Calculated properties

the second transition state in the aqueous cleavage of the Si-C bond of Si(OH)3-CH2SiH3 (a cluster model of SiC or SiCO) by OH⁻ (4 further explicit waters, etchant at 1 mol/L, associative path; at this point: Si-C breaks and H transfer) was studied in B3LYP-D4/C-PCM, where its Si–C(leaving group) distance equals 2.812 Å and its magnitude of the imaginary frequency ν‡ equals 187 cm-1.
Within ωB97X-D3(BJ), gaseous SiPhCl3⁺ (doublet, cation of: trichloro(phenyl)silane) is found to have a Si–C interatomic distance (central atom to ligand) of 1.886 Å, a Si–Cl interatomic distance (central atom to ligand) of 2.004 Å, a narrowest C–Si–Cl angle of 106 degrees, a largest C–Si–Cl bond angle of 109 degrees, a minimum Cl-Si-Cl angle of 111 degrees and a largest ∠Cl–Si–Cl of 112 degrees.
the transition state of the gas-phase ligand exchange Ru(C2H5)Cp(CO)2 + SiCl4 → RuCpCl(CO)2 + SiCl3CH2CH3 (singlet path) was studied in ωB97X-D3(BJ), where its r_Si–C (forming bond) equals 1.88 Å and its BO_Mayer(Si–C) of the forming bond equals 1.03.
gaseous SiPhCl3 (name: trichloro(phenyl)silane) was studied in ωB97X-D3(BJ), where its Si–C interatomic distance (central atom to ligand) equals 1.841 Å, its Si–Cl interatomic distance (central atom to ligand) equals 2.035 Å, its angle between the Si–C and Si–Cl bonds equals 111 degrees, its minimum Cl-Si-Cl angle equals 108 degrees and its largest ∠Cl–Si–Cl equals 109 degrees.
Within ωB97X-D3(BJ), the transition state of the gas-phase ligand exchange Si(CH3)4 + SiH2Cl2 → SiCl(CH3)3 + SiH2ClCH3 (singlet path) is found to have a r_Si–C (forming bond) of 1.97 Å and a BO_Mayer(Si–C) of the forming bond of 0.82.
Within ωB97X-D3(BJ), the Al(CH3)3···cyclo[OSiH2OSiH2OSiH2OSiH2] reactant complex leading to Al(OSiH2OSiH2OSiH2OSiH2CH3)(CH3)2 in the gas phase (singlet; second reactant: a molecular model of a siloxane ring of four Si; surface modeled: silica) is found to have a Si–C distance (bond formed in the reaction) of 3.29 Å and a Si–C Mayer BO (bond made in the reaction) of 0.04.
Within ωB97X-D3(BJ), gaseous SiEt (name: ethylsilicon) is found to have a Si–C interatomic distance (central atom to ligand) of 1.890 Å.
the intermediate in the aqueous cleavage of the Si-C bond of Si(OH)3-CH=CH2 (a cluster model of a low-k film, as made or after a plasma) by acid hydrolysis with H3O⁺ (3 further explicit waters, etchant at 1 mol/L, direct path with no adduct; at this point: with the bond whole) was studied in B3LYP-D4/C-PCM, where its Si–C(leaving group) distance equals 2.446 Å.
Within ωB97X-D3(BJ), the gas-phase ligand exchange SiH3N(CH3)2 + Al(CH3)3 → SiH3CH3 + Al(N(CH3)2)(CH3)2 is found to have a length of the new silicon–carbon bond in the first reaction product of 1.87 Å, a Mayer bond order of the first product's new silicon–carbon bond of 1.10, a Hirshfeld partial charge on the Si atom of the first product of 0.31 e, an Al-N distance (new bond, second product) of 1.78 Å, a Mayer bond order of the new Al-N bond in the second product of 1.14 and a charge on the aluminum centre in the second product by Hirshfeld partitioning of 0.57 e.
gaseous SiMe2I2 (name: diiododimethylsilane) was studied in ωB97X-D3(BJ), where its Si–C interatomic distance (central atom to ligand) equals 1.856 Å, its Si–I interatomic distance (central atom to ligand) equals 2.425 Å, its bond angle ∠(C–Si–C) equals 114 degrees, its narrowest C–Si–I angle equals 108 degrees, its largest C–Si–I bond angle equals 109 degrees and its bond angle ∠(I–Si–I) equals 109 degrees.
Within B3LYP-D4/C-PCM, the second transition state in the aqueous cleavage of the Si-C bond of Si(OSiH3)3-CH3 (a cluster model of a low-k organosilicate) by OH⁻ with N(CH3)4⁺ (3 further explicit waters, etchant at 1 mol/L, its parts already together, associative path; at this point: Si-C breaks and H transfer) is found to have a Si–C(leaving group) distance of 2.609 Å and a magnitude of the imaginary frequency ν‡ of 631 cm-1.
Within B3LYP-D4/C-PCM, the second transition state in the aqueous cleavage of the Si-C bond of SiF3-CH3 (a cluster model of a low-k organosilicate) by F⁻ with NH4⁺ (3 further explicit waters, etchant at 1 mol/L, its parts already together, associative path; at this point: Si-O forms) is found to have a Si–C(leaving group) distance of 1.881 Å, a magnitude of the imaginary frequency ν‡ of 77 cm-1, a length of the partially formed Si-O bond of 2.667 Å and an angle θ between the incipient bond and the bond to the leaving group (LG) of 78 degrees.
the second transition state in the aqueous cleavage of the Si-C bond of Si(OH)3-CH(SiH3)2 (a cluster model of SiC or SiCO) by acid hydrolysis with H3O⁺ (3 further explicit waters, etchant at 1 mol/L, dissociative path; at this point: Si-C breaks) was studied in B3LYP-D4/C-PCM, where its Si–C(leaving group) distance equals 2.446 Å and its magnitude of the imaginary frequency ν‡ equals 97 cm-1.
an intermediate of the gas-phase reaction HfCpCl3 + Si(NH2)4 → Hf(NH2)Cl3 + Si(NH2)3(cyclo[CHCHCHCHCH]) (singlet, with both the old and the new bonds; second reactant: a molecular model of an amino group; surface modeled: silicon nitride) was studied in ωB97X-D3(BJ), where its Si–C distance (bond formed in the reaction) equals 1.95 Å and its Si–C Mayer BO (bond made in the reaction) equals 0.85.
the saddle point for the gas-phase Zn(CH3)2 + SiH2Cl2 → Zn(CH3)Cl + SiH2ClCH3 ligand-exchange reaction (on the S = 0 spin surface) was studied in ωB97X-D3(BJ), where its r_Si–C (forming bond) equals 2.23 Å and its BO_Mayer(Si–C) of the forming bond equals 0.60.
the intermediate in the aqueous cleavage of the Si-C bond of Si(OSiH3)3-CH3 (a cluster model of a low-k organosilicate) by HF2⁻ (3 further explicit waters, etchant at 1 mol/L, associative path; at this point: adduct) was studied in B3LYP-D4/C-PCM, where its Si–C(leaving group) distance equals 1.867 Å, its internuclear separation R(Si–F) of the new bond equals 1.776 Å and its angle between the newly formed bond and the leaving-group bond equals 91 degrees.